Simulation summary

HSE06 with spin–orbit coupling run on Au1 In1 O2 [R3̄m, rhombohedral], positive charge carriers (holes) finished: absolute Seebeck coefficient S(T = 600 K) at doping level N = 1e+18 cm⁻³ = 764 μV K⁻¹, absolute Seebeck coefficient S(T = 600 K) at doping level N = 1e+19 cm⁻³ = 566 μV K⁻¹, absolute Seebeck coefficient S(T = 600 K) at doping level N = 1e+20 cm⁻³ = 370 μV K⁻¹, absolute Seebeck coefficient S(T = 600 K) at doping level N = 1e+21 cm⁻³ = 186 μV K⁻¹
HSE06 with spin–orbit coupling run on BaCrO4 [Pnma], electrons (remark: The electrons are so heavy that they may hop rather than move in bands, which the calculation assumes) finished: absolute Seebeck coefficient S(T = 600 K) at doping level N = 1e+18 cm⁻³ = -853 μV K⁻¹, absolute Seebeck coefficient S(T = 600 K) at doping level N = 1e+19 cm⁻³ = -655 μV K⁻¹, absolute Seebeck coefficient S(T = 600 K) at doping level N = 1e+20 cm⁻³ = -456 μV K⁻¹, absolute Seebeck coefficient S(T = 600 K) at doping level N = 1e+21 cm⁻³ = -258 μV K⁻¹
r2SCAN with spin–orbit coupling run on Cs2LiScI6 [P-3m1], electrons finished: absolute Seebeck coefficient S(T = 600 K) at doping level N = 1e+18 cm⁻³ = -731 μV K⁻¹, absolute Seebeck coefficient S(T = 600 K) at doping level N = 1e+19 cm⁻³ = -533 μV K⁻¹, absolute Seebeck coefficient S(T = 600 K) at doping level N = 1e+20 cm⁻³ = -337 μV K⁻¹, absolute Seebeck coefficient S(T = 600 K) at doping level N = 1e+21 cm⁻³ = -155 μV K⁻¹
HSE06 with spin–orbit coupling run on Ga2 O7 Ti2 [P2₁/c, monoclinic], CB electrons finished: absolute Seebeck coefficient S(T = 600 K) at doping level N = 1e+18 cm⁻³ = -786 μV K⁻¹, absolute Seebeck coefficient S(T = 600 K) at doping level N = 1e+19 cm⁻³ = -588 μV K⁻¹, absolute Seebeck coefficient S(T = 600 K) at doping level N = 1e+20 cm⁻³ = -390 μV K⁻¹, absolute Seebeck coefficient S(T = 600 K) at doping level N = 1e+21 cm⁻³ = -192 μV K⁻¹